Simulation summary

1. a-SiO2/largely crystalline HfO2 with a layer of (B,Y)O_x, B:Y = 50:50: r2SCAN with HSE06's opening (remark: a learned potential made the glass) computed electronic band gap of the slab model 5.055 eV
2. amorphous SiO2/largely crystalline HfO2 with an oxide layer of 75% Ti and 25% Be: r2SCAN with HSE06's opening (remark: a learned potential made the glass) computed electronic band gap of the slab model 4.239 eV
3. a-SiO2/largely crystalline HfO2 with a layer of (Ga,Sc)O_x, Ga:Sc = 50:50: r2SCAN with HSE06's opening (remark: a learned potential made the glass) computed electronic band gap of the slab model 5.093 eV
4. PO_x-layered amorphous SiO2/largely crystalline HfO2 stack: r2SCAN with HSE06's opening (remark: a learned potential made the glass) computed electronic band gap of the slab model 4.727 eV